Calculated properties

| formula | case | functional | remark | quadrupole coupling C_Q of ¹⁷O [MHz] |
|---|---|---|---|---|
| amorphous InGaZnO4 (cooled at 3 K/ps) | O atom (bonded to 3 In and 1 Zn; 2.64 Å from the defect) at an O vacancy (charge +2; the missing O was bonded to 2 In and 1 Ga; nearest metals In at 2.5 Å, In at 2.6 Å, Ga at 2.6 Å, Ga at 3.2 Å and Zn at 3.2 Å) | LAK on r²SCAN geometries | such values missed their lab check; a learned potential made the glass | -3.78 |